* MgCdSSe (Pmm2), +0.8% biaxial strain in the (010) plane: DFT-r2SCAN longest distance from Mg to its first shell of neighbours 2.564 Å, strain normal to the (010) plane -0.751 %
* Mg3ZnO4 (Pmm2), +3% biaxial strain in the (001) plane: DFT-r2SCAN longest distance from Mg to its first shell of neighbours 2.173 Å, strain normal to the (001) plane -3.503 %
* Mg3MoP4 (Pmn21): DFT-HSE06 longest distance from Mg to its first shell of neighbours 2.591 Å
* MgCu2SiSe4 (Pmn21), -2.4% uniaxial strain along [010]: DFT-r2SCAN longest distance from Mg to its first shell of neighbours 2.608 Å, mean transverse strain 0.738 %
* MgGa2Se2Te2 (C2), -1% biaxial strain in the (100) plane: DFT-r2SCAN longest distance from Mg to its first shell of neighbours 2.804 Å, strain normal to the (100) plane 0.961 %
* Ba2Mg2SeS3 (Pmm2), +1% uniaxial strain along [001]: DFT-r2SCAN longest distance from Mg to its first shell of neighbours 2.618 Å, mean transverse strain -0.237 %
* BaMg2O3 (Immm), at 8 GPa: DFT-r2SCAN longest distance from Mg to its first shell of neighbours 2.062 Å, change in volume -5.766 %
* MgPb2I6 (C2/m), +3% uniaxial strain along [010]: r²SCAN+D3(BJ) longest distance from Mg to its first shell of neighbours 3.035 Å, mean transverse strain -0.861 %